Calculated properties

- BaSn2Ge2 in I4/mmm: DFT (LDA) DOS within ~0.2 eV of EF 0.363 states/eV per atom
- Heusler ZrRu2Sn: DFT-r2SCAN DOS within ~0.2 eV of EF 0.086 states/eV per atom, arithmetic mean of the Voigt and Reuss shear moduli 114.5 GPa, polycrystalline Young's modulus (Hill) 290.6 GPa, elastic tensor component C11 364.6 GPa, elastic tensor component C12 131.8 GPa, elastic tensor component C44 113.3 GPa
- In4NPAs2 in P3m1, +3% biaxial strain parallel to (10-10), zero out-of-plane strain: DFT (LDA) DOS within ~0.2 eV of EF 0.123 states/eV per atom
- Ti2Ni in I4/mmm: DFT-HSE06 DOS within ~0.2 eV of EF 0.517 states/eV per atom, avg. Fermi velocity vF 4.978 10⁵ m/s
- Ti2AuZn in I4/mmm: DFT (LDA) DOS within ~0.2 eV of EF 1.123 states/eV per atom, avg. Fermi velocity vF 3.836 10⁵ m/s
- HfZr2NbN4 in Pmmm: DFT (LDA) DOS within ~0.2 eV of EF 0.335 states/eV per atom
- SrMgCuSi2 in I-4m2, on the lattice of SrMgAuSi2: DFT (LDA) DOS within ~0.2 eV of EF 0.239 states/eV per atom
- Al2B3P4N in R3m: optB88-vdW DOS within ~0.2 eV of EF 0.065 states/eV per atom